Calculated properties

Task: estimate the PET-OMAD-S (machine-learned potential) result for WVSiGe3 (Cm, #8).
Answer: lowest optical phonon at the zone centre (negative if imaginary) 146.5 cm⁻¹

Q: What does DFT (PBEsol) give for MgZn2PBr3 (Pm, #6)?
A: The lowest optical phonon at the zone centre (negative if imaginary) is 39.96 cm⁻¹, the mean electronic relative permittivity is 4.728 and the long-wavelength refractive index (mean over directions) is 2.174.

Q: What does rVV10 give for SnC2N2Se2 (P-1)?
A: The lowest optical phonon at the zone centre (negative if imaginary) is 36.83 cm⁻¹.

Task: estimate the r2SCAN meta-GGA result for Ti3Pt (Pm-3n, #223) (-1% equibiaxial strain in (111)).
Answer: lowest optical phonon at the zone centre (negative if imaginary) 115.9 cm⁻¹